According to HISS, monoclinic In$_2$Ga$_2$AsP$_2$Sb (P2) ((100)-plane biaxial strain: -2%) has a mean atomic volume of 24.6 Å3/atom. At the PBEsol level, tetragonal barium tungstate ((001)-plane biaxial strain: +3%) shows a mean atomic volume of 16.9 Å3/atom. At the r2SCAN level, trigonal LaY$_2$LuO$_6$ (P3m1) ((0001)-plane biaxial strain: -1.5%) shows a mean atomic volume of 13.9 Å3/atom. According to PET-MAD-S 1.6+D3(BJ) (machine-learned potential), orthorhombic MgZn$_4$SeTe$_4$ (Imm2) has a mean atomic volume of 27.7 Å3/atom. According to PBEsol, monoclinic SnSi$_2$Ge$_3$ (Cm) ((001)-plane biaxial strain: +1%) has a mean atomic volume of 23.8 Å3/atom. At the HSE06 level, monoclinic Zn$_6$S$_5$O (Pm) shows a mean atomic volume of 18.5 Å3/atom. According to r2SCAN, rhombohedral Zn$_3$S$_2$Se (R3m) has a mean atomic volume of 20.6 Å3/atom. At the r2SCAN level, CaAg2GeSi (I4mm) shows a mean atomic volume of 19.7 Å3/atom. At the PBEsol level, monoclinic Mg$_4$PtAu$_3$Ga$_2$ (C2) shows a mean atomic volume of 18.3 Å3/atom. At the HSE06 level, tetragonal Hf$_2$Mo (I4/mmm) shows a mean atomic volume of 20.2 Å3/atom. According to GFN1-xTB (tight binding), trigonal Ga$_2$AlP$_2$As (P-3m1) has a mean atomic volume of 18.3 Å3/atom. According to HSE06, HfNbSi2O7 (C2) has a mean atomic volume of 11.8 Å3/atom. At the r2SCAN level, B4N2PAs (Pmm2) shows a mean atomic volume of 9.1 Å3/atom. According to PET-MAD-S 1.6 (machine-learned potential), rhombohedral Mg$_2$HgZnTe$_4$ (R3m) has a mean atomic volume of 32.8 Å3/atom. According to r2SCAN, orthorhombic Na$_2$TaNbO$_6$ (Imm2) has a mean atomic volume of 12.4 Å3/atom. At the MS-B86bl level, tetragonal Cu$_2$ZnI$_4$ (P-42m) shows a mean atomic volume of 32.0 Å3/atom. According to r2SCAN, rhombohedral Zn$_5$S$_3$Se$_2$ (R3m) has a mean atomic volume of 20.8 Å3/atom. At the vdW-DF3-opt1 level, rhombohedral InAl$_4$SbAs$_4$ (R3m) shows a mean atomic volume of 25.3 Å3/atom. At the mBEEF level, orthorhombic RuAl$_2$ (Fddd) shows a mean atomic volume of 13.6 Å3/atom. At the optB88-vdW level, Ca2AgGa (P4/mmm) shows a mean atomic volume of 24.7 Å3/atom. At the LDA level, stannite-type silver zinc tin sulfide shows a mean atomic volume of 21.6 Å3/atom. At the PBEsol level, Fr4Au4Se3S (Imm2) shows a mean atomic volume of 36.2 Å3/atom. At the PBEsol level, hexagonal Mg$_3$ZnO$_4$ (P-6m2) (under an applied pressure of 3 GPa) shows a mean atomic volume of 10.9 Å3/atom. At the SOGGA level, ScZrSnC (P63mc) shows a mean atomic volume of 17.5 Å3/atom.